DFT results

| Crystal | System | Theory | Remark | Result |
|---|---|---|---|---|
| amorphous oxide with a metal composition of In:Ga:Zn = 2:3:1 | O atom (neighbours Ga at 1.92 Å (which has 5 O), Ga at 1.94 Å (5 O), Zn at 2.03 Å (4 O), In at 2.43 Å (6 O)), no defects, quench #1, broadening = 1 eV, energy calibrated to expt. ZnO peak | r2SCAN with a full core hole | not checked against measurements; a learned potential made the glass | peak cross-section of the O K-edge absorption (1st of 4 peaks) 1.21 Mb; peak cross-section of the O K-edge absorption (2nd of 4 peaks) 0.60 Mb; peak cross-section of the O K-edge absorption (3rd of 4 peaks) 0.64 Mb; peak cross-section of the O K-edge absorption (4th of 4 peaks) 0.50 Mb |
| amorphous phase of InGaZnO$_{4}$ (270 K/ps quench) | O atom (neighbours Ga at 1.87 Å (which has 4 O), Zn at 2.01 Å (4 O), Zn at 2.08 Å (4 O), In at 2.30 Å (6 O)), no defects, quench #5, broadening = 1 eV, energy calibrated to expt. ZnO peak | LAK with a full core hole on r2SCAN geometries | not checked against measurements; a learned potential made the glass | peak cross-section of the O K-edge absorption (the only peak) 1.57 Mb |
| amorphous GaZnO_x (Ga/Zn = 2/1) | O atom (neighbours Ga at 1.83 Å (which has 4 O), Ga at 1.84 Å (4 O), Zn at 2.02 Å (4 O)), no defects, quench #7, broadening = 1 eV, energy calibrated to expt. ZnO peak | r2SCAN with half a core hole | not checked against measurements; a learned potential made the glass | peak cross-section of the O K-edge absorption (the only peak) 1.35 Mb |
| amorphous oxide with a metal composition of In:Ga:Zn = 3:1:2 | O atom (neighbours Ga at 1.85 Å (which has 4 O), Zn at 2.06 Å (4 O), In at 2.08 Å (5 O)), no defects, quench #6, broadening = 1 eV, energy calibrated to expt. ZnO peak | LAK with a full core hole on r2SCAN geometries | not checked against measurements; a learned potential made the glass | peak cross-section of the O K-edge absorption (1st of 2 peaks) 1.10 Mb; peak cross-section of the O K-edge absorption (2nd of 2 peaks) 0.47 Mb |